DFT results

Calculations on orthorhombic LaGaO3 (Pnma) (+1.5% shear strain between [001] and [010]) with r2SCAN yield an E_strained − E_unstrained of 0.867 meV atom⁻¹ and a tangential stress of 1.567 GPa. Calculations on trigonal Th2NAsO (P3m1, No. 156) (ε_biax = +1.5% in the (0001) plane, all other strains zero) with PBEsol (remark: without LO-TO splitting) yield a top zone-centre optical mode of 480 cm⁻¹. Calculations on trigonal Mg2Ag2Sr3P4 (P-3m1, No. 164) with PBEsol yield a lowest zone-center optical phonon frequency (negative if imaginary) of 57.04 cm⁻¹. With PBEsol, we obtain for Rh2PdZn3 (P4/mmm) (+1% biaxial strain in the (100) plane, other dimensions held) a lowest zone-center optical phonon frequency (negative if imaginary) of 103.1 cm⁻¹. With PBEsol, we obtain for ScAgSe2 (P3m1) a lowest zone-center optical phonon frequency (negative if imaginary) of 58.53 cm⁻¹, an average ε∞ of 10.45 and a direction-averaged n(0) of 3.233. With SevenNet-0 (machine-learned potential), we obtain for hexagonal Ga3CuSr2 (P-6m2, No. 187) a Voigt–Reuss–Hill shear modulus of 11.20 GPa, a polycrystalline Young's modulus (Hill) of 30.34 GPa, a C11 of 58.59 GPa, a C12 of 39.17 GPa, a C13 of 22.09 GPa and a C33 of 41.80 GPa. With mTASK, we obtain for Al2NP (Pmc21) a computed lowest direct bandgap of 2.017 eV. With r2SCAN, we obtain for tetragonal HgLi2SiSe4 (I-4, No. 82) a volume per atom of 24.4 Å³/atom. With EAM (force field), we obtain for CoMo3 (Immm) (+0.5% uniaxial strain along [001]) an E_strained − E_unstrained of 0.257 meV atom⁻¹ and an applied uniaxial stress (σ > 0 for tension) of 1.109 GPa. Calculations on AgZr3 (I4/mmm) (on the lattice of MgZr3) with PBEsol yield a lowest zone-center optical phonon frequency (negative if imaginary) of 69.14 cm⁻¹. Calculations on orthorhombic GaIn4AsSb4 (Imm2, No. 44) (at 6 GPa) with PBE0 yield a computed VBM–CBM gap of 1.27 eV. Calculations on BaCuAl3 (I4mm) with optPBE-vdW yield a volume per atom of 22.4 Å³/atom.